gaseous MgCp(CF3)⁺, doublet, cation of: (cyclopentadienyl)(trifluoromethyl)magnesium
functional: ωB97X-D3(BJ)
Hirshfeld charge on Mg: 0.69 e
sum of Hirshfeld atomic charges over the C5H5 ligand: 0.61 e
net charge on the trifluoromethyl ligand from Hirshfeld population analysis: -0.30 e
Hirshfeld spin population on the Mg atom: 0.07
Hirshfeld spin population of the cyclopentadienyl (Cp) group: 0.94
sum of Hirshfeld atomic spin populations over the trifluoromethyl ligand: 0.00